Computed values

When the reaction of Al(N(CH3)2)2* with ZrCl4* to Al(N(CH3)2)2Cl* + ZrCl3* on the Al-terminated (110) face of D023 ZrAl3 is calculated with r2SCAN+rVV10//rev-vdW-DF2 (remark: this method puts whole depositions too far uphill), the ΔE_rxn (species adsorbed separately) is 0.41 eV.
We ran r2SCAN+rVV10//rev-vdW-DF2 on the reaction Ti(CH3CH(CH3)O)4* → Ti(CH3CH(CH3)O)3* + CH3CH(CH3)O* on Si/Ti-terminated C54-TiSi2(131) (axes a < b < c) (remark: this method puts whole depositions too far uphill) and found that its ΔE_rxn (species adsorbed separately) is -1.41 eV.
When cleavage through a sheet of Cr on Ir sites in the (111) plane of Ir (Fm-3m) (3.91 Cr per nm² or 1 per 4 primitive cells of the plane, neutral cell, cut between atomic planes 2.22 Å apart, with Cr on the relaxed surface after cleaving) is calculated with r²SCAN (remark: r2SCAN probably overstates the clean faces' magnetism), the work function φ (of the face with Cr) is 5.31 eV.
We ran HSE06 on Mg incorporated on the Hf sublattice complexed with S incorporated on the O sublattice in monoclinic HfO2 (charge -1, spin 1/2, on the O site with 3 Hf at a mean 2.08 Å, about C1 symmetry, nucleus: Hf with 7 O at 2.05 to 2.27 Å and 1 S at 2.88 Å, 2.88 Å from the atom with the most spin) (remark: this charge is never the stable one; the isotropic part lacks core polarization) and found that its ¹⁷⁷Hf isotropic hyperfine parameter a_iso is -12.1 MHz and its ¹⁷⁷Hf anisotropic hyperfine parameter b (A∥ = a + 2b) is 0.32 MHz.
When polar orthorhombic (Pca21) Hf0.5Zr0.5O2 with Y on 3.12% of the cation sites and F on 1.56% of the anion sites (no applied stress, Zr16Hf15YO63F quasirandom supercell (one configuration), homogeneous reversal via polar-spacer layer interchange) is calculated with r²SCAN (remark: not checked against measurements; another path to the same state is lower), the ΔE_sw (switching barrier) is 73.0 meV per formula unit.
When cubic rocksalt (B1) ZnO with 33.3% manganese substitution on the cation sublattice (no applied stress, one SQS realization with cell contents Zn32Mn16O48) is calculated with r2SCAN+rVV10 (remark: the same calculation in HSE06 missed its lab check; a structure has almost no gap, so the k-mesh may be too coarse), the computed bandgap energy (counting any defect levels) is 0.00 eV.
We ran DD-r2SCAN on O on C's site next to a vacancy of C in C (Fd-3m) (net spin 0 μB at charge +2 and 1 μB at charge +1) (remark: may be a broken-symmetry spin state; such values missed their lab check) and found that its luminescence band width at 0 K for capture of an electron by the defect with charge +2 is 0.25 eV.
We ran G0W0@ωB97X-D3(BJ)//ωB97X-D3(BJ) on gaseous YCl2(OEt) (name: dichloro(ethoxo)yttrium) (remark: not checked against measurements) and found that its ionization energy of occupied level 1, counted from the highest, degenerate levels grouped is 10.8 eV, its ionization energy of occupied level 2, counted from the highest, degenerate levels grouped is 11.4 eV, its ionization energy of occupied level 3, counted from the highest, degenerate levels grouped is 11.5 eV, its ionization energy of occupied level 4, counted from the highest, degenerate levels grouped is 12.0 eV, its ionization energy of occupied level 5, counted from the highest, degenerate levels grouped is 12.3 eV and its ionization energy of occupied level 6, counted from the highest, degenerate levels grouped is 13.8 eV.
When a C self-interstitial complexed with O in an interstitial position in 4H-SiC (4H polytype, charge -2, on the C site with 4 Si at 1.88 to 1.90 Å, atom: Si with 1 O at 1.86 Å and 5 C at 1.86 to 2.36 Å, 1.9 Å from the defect) is calculated with HSE06 ΔSCF on r2SCAN geometries (remark: such values missed their lab check; the frozen core may make Si's shifts 10 to 20% too large), the Si 2p core-level shift relative to the same site in the perfect crystal is -1.05 eV and the ΔE_B(Si 2p) relative to the perfect-crystal Si site average is -1.03 eV.
We ran RPBE on diffusion of Zr within the plane of the Σ3 (112)/[1-10] symmetric tilt GB of FCC Cu (remark: the same calculation in r2SCAN missed its lab check) and found that its E_a along [1-10], with any defect formation energy included is 0.97 eV, its E_a along [11-1], with any defect formation energy included is 1.49 eV, its activation energy difference relative to bulk diffusion, along the easiest direction is -0.41 eV and its ΔQ + E_seg for the direction of lowest activation energy, with ΔQ = Q_gb − Q_bulk is -0.98 eV.
When H-covered InP(110) at a coverage of 10.9 H atoms/nm², starting from the clean surface (cell area 1.47 nm²) is calculated with r2SCAN+rVV10 (remark: a rebuilt layer, which a real surface needn't reach; from a provisional projection), the bond-averaged ICOHP for intact back bonds from surface In with 1 added H to neighboring P, after modification is -4.14 eV.
We ran HSE06 on r2SCAN geometries on a Zn atom (neighbours O at 1.90 and 1.91 Å; H at 1.63 Å; nearest metal Ga at 2.69 Å; 1.55 Å from the defect) at an O vacancy holding one H (charge 0; as H on metal; the missing O was bonded to 1 Ga and 3 Zn; nearest metals Zn at 1.6 Å, Ga at 1.8 Å, Zn at 2.2 Å, Zn at 2.7 Å and Zn at 3.5 Å) in amorphous multicomponent oxide with In, Ga and Zn cations in a mole ratio of 1:3:6 (remark: not checked against measurements; a learned potential made the glass; the isotropic part lacks core polarization; this form is never the stable one in HSE06) and found that its ⁶⁷Zn Fermi contact coupling constant is 104 MHz, its ⁶⁷Zn hyperfine principal value (smallest in magnitude) is 90.0 MHz, its intermediate-magnitude ⁶⁷Zn A-tensor principal component is 94.0 MHz and its principal value of A(⁶⁷Zn) with the largest magnitude is 127 MHz.